Calculated properties

* SnGa$_4$Sb$_2$Te in Fmm2, (001) biaxial strain, ε = +0.8%: MACE-MPA-0 (machine-learned potential) strain energy E$_s$ 0.636 meV per atom, avg. in-plane stress (+ = tension) 0.419 GPa
* AlNiCoNb in F$\bar{4}$3m, (001) biaxial strain, ε = -1.5%: DFT (LDA) (remark: doubtful) strain energy E$_s$ 2.389 meV per atom, avg. in-plane stress (+ = tension) -1.799 GPa
* InBi$_2$O$_4$F in C2/m, (001) biaxial strain, ε = +1.6%: PBEsol+D3(BJ) strain energy E$_s$ 4.404 meV per atom, avg. in-plane stress (+ = tension) 3.143 GPa
* CrGa$_2$TeO$_8$ in Cmmm, (001) biaxial strain, ε = +2.4%: SevenNet-0 (machine-learned potential) strain energy E$_s$ 8.838 meV per atom, avg. in-plane stress (+ = tension) 5.168 GPa
* Ca$_5$P$_8$ in C2/m, biaxially strained by +2% in the (001) plane, cell otherwise fixed: SevenNet-0 (machine-learned potential) strain energy E$_s$ 6.562 meV per atom, avg. in-plane stress (+ = tension) 2.196 GPa
* Zr2Co2Li in Immm, -3% uniaxial strain along [010], other dimensions held: MS2 strain energy E$_s$ 8.891 meV per atom, axial stress under uniaxial loading (tensile positive) -6.225 GPa
* rock-salt lead sulfide, (110) biaxial strain, ε = +0.5%: AM05 strain energy E$_s$ 0.442 meV per atom, avg. in-plane stress (+ = tension) 0.532 GPa
* MgCd$_5$Se$_4$Te$_2$ in P3m1, uniaxial [11$\bar{2}$0] strain of +0.8%: DFT (PBEsol) strain energy E$_s$ 0.202 meV per atom, axial stress under uniaxial loading (tensile positive) 0.320 GPa
* zinc-blende ZnSe in F$\bar{4}$3m, applied [110]–[001] shear of +3.6%: DFT (LDA) strain energy E$_s$ 3.750 meV per atom, tangential stress 1.540 GPa
* ZnCu$_2$O$_4$ in I4$_1$/a, biaxially strained by +2.4% in the (001) plane, cell otherwise fixed: DFT (r2SCAN) strain energy E$_s$ 11.04 meV per atom, avg. in-plane stress (+ = tension) 7.521 GPa
* Cd$_2$Cu$_2$Cs$_2$Se$_3$S in Cm, uniaxial [100] strain of +2.25%: DFT (PBEsol) strain energy E$_s$ 0.960 meV per atom, axial stress under uniaxial loading (tensile positive) 0.490 GPa
* Hf2Pt2S3Se5 in P3m1, +2% uniaxial strain along [1-100], other dimensions held: r2SCAN+D3(BJ) strain energy E$_s$ 4.024 meV per atom, axial stress under uniaxial loading (tensile positive) 2.944 GPa
* PtNiNb$_2$ in P2/m, (001) biaxial strain, ε = +0.75%: CHGNet 0.3.0 (machine-learned potential) strain energy E$_s$ 3.489 meV per atom, avg. in-plane stress (+ = tension) 1.029 GPa
* Mo$_2$MgCaN$_6$ in P1, biaxially strained by +2% in the (010) plane, cell otherwise fixed: PET-OMAD-S (machine-learned potential) strain energy E$_s$ 6.287 meV per atom, avg. in-plane stress (+ = tension) 3.610 GPa
* Sn$_6$S$_5$ in C2/m, uniaxial [001] strain of +1.6%: CHGNet 0.3.0 (machine-learned potential) (remark: doubtful: it relaxed to a cell whose proportions differ from the given one's by over 8%) strain energy E$_s$ 0.039 meV per atom, axial stress under uniaxial loading (tensile positive) 0.031 GPa
* Sb$_2$Te$_3$ (antimony telluride) in R$\bar{3}$c, uniaxial [1$\bar{1}$00] strain of +2%: TM strain energy E$_s$ -2.261 meV per atom, axial stress under uniaxial loading (tensile positive) -0.035 GPa
* AlRu$_5$Mo$_4$ in P4/mmm, applied [100]–[001] shear of +2.25%: PET-MAD-S 1.6 (machine-learned potential) strain energy E$_s$ 2.129 meV per atom, tangential stress 2.044 GPa
* LiAlSe2 in I-42d, -1.6% uniaxial strain along [100]: PET-OMAD-S (machine-learned potential) strain energy E$_s$ 0.602 meV per atom, axial stress under uniaxial loading (tensile positive) -0.522 GPa
* RhMgCa$_2$O$_6$ in R$\bar{3}$, biaxially strained by -3.6% in the (0001) plane, cell otherwise fixed: PET-OMat-S (machine-learned potential) (remark: not the ground state) strain energy E$_s$ 33.48 meV per atom, avg. in-plane stress (+ = tension) -13.84 GPa
* C$_{10}$HgMn$_2$O$_{10}$ in P$\bar{1}$, biaxially strained by +4.5% in the (010) plane, cell otherwise fixed: rVV10 strain energy E$_s$ 4.276 meV per atom, avg. in-plane stress (+ = tension) 0.786 GPa
* Ga$_2$Ni$_4$ZrHf$_3$Sb$_2$ in C2, uniaxial [001] strain of +1.2%: DFT (r2SCAN) strain energy E$_s$ 1.655 meV per atom, axial stress under uniaxial loading (tensile positive) 2.550 GPa
* stannite copper zinc germanium selenide in I$\bar{4}$2m, uniaxial [110] strain of +2%: DFT (PBEsol) strain energy E$_s$ 1.962 meV per atom, axial stress under uniaxial loading (tensile positive) 1.473 GPa
* RhTa$_5$ in Cmmm, uniaxial [100] strain of +2%: BEEF-vdW strain energy E$_s$ 2.913 meV per atom, axial stress under uniaxial loading (tensile positive) 2.846 GPa
* fcc silver, (111) biaxial strain, ε = +1.5%: DFT (r2SCAN) (remark: doubtful: the k-mesh, or the interpolation on it, may be too coarse) strain energy E$_s$ 3.564 meV per atom, avg. in-plane stress (+ = tension) 2.347 GPa
* PbSnO$_3$ (lead metastannate) in R$\bar{3}$, uniaxial [1$\bar{1}$00] strain of +4.5%: DFT (PBEsol) strain energy E$_s$ 10.77 meV per atom, axial stress under uniaxial loading (tensile positive) 4.596 GPa
* ScYCs$_2$Se$_4$ in P$\bar{3}$m1, (11$\bar{2}$0) biaxial strain, ε = +1.2%: DFT (PBEsol) strain energy E$_s$ 2.049 meV per atom, avg. in-plane stress (+ = tension) 0.952 GPa
* Ni$_4$YB in P6/mmm, (0001) biaxial strain, ε = +0.5%: SevenNet-l3i5 (machine-learned potential) strain energy E$_s$ 0.506 meV per atom, avg. in-plane stress (+ = tension) 1.296 GPa
* Ta$_2$O$_5$ (tantalum pentoxide) in C2/m, applied [001]–[010] shear of +4.5%: PET-OMat-S (machine-learned potential) strain energy E$_s$ 2.689 meV per atom, tangential stress 1.022 GPa
* Al$_2$Ti in Pmmn, (001) biaxial strain, ε = +0.75%: PET-OMAD-S (machine-learned potential) strain energy E$_s$ 1.097 meV per atom, avg. in-plane stress (+ = tension) 1.432 GPa
* Y2Ga4ScAlN8 in Amm2, -3% uniaxial strain along [001]: PET-OMAD-S (machine-learned potential) strain energy E$_s$ 2.617 meV per atom, axial stress under uniaxial loading (tensile positive) -1.846 GPa
* ordered Ta$_{1.5}$Nb$_{0.5}$Mo in I4/mmm, biaxially strained by +1% in the (001) plane, cell otherwise fixed: MACE-MPA-0 (machine-learned potential) strain energy E$_s$ 5.741 meV per atom, avg. in-plane stress (+ = tension) 5.179 GPa
* BaCuO$_2$ (barium cuprate) in Cmmm, uniaxial [010] strain of -0.8%: DFT (PBEsol) strain energy E$_s$ 0.646 meV per atom, axial stress under uniaxial loading (tensile positive) -1.768 GPa